| Formula | Space group | Theory | Result |
|---|---|---|---|
| Sr2Ir2Zn3 | C2/m | r2SCAN | abs. cross section per particle volume (small sphere in water, 400–700 nm) 23 μm²/μm³; abs. cross section per particle volume (small sphere in water, 700–1350 nm) 6.3 μm²/μm³ |
| Sr2Ag4BiSb3 | P-4m2 | r²SCAN+rVV10 | plasma frequency ωp 4.34 eV; square root of the mean-square Fermi velocity 9.07 ×10⁵ m/s; product of electrical resistivity ρ and carrier mean free path λ 24.6 ×10⁻¹⁶ Ω m²; lowest plasma frequency ωp 1.31 eV; ωp,max 5.24 eV; figure of merit ρλ along the optimal transport axis 17.2 ×10⁻¹⁶ Ω m² |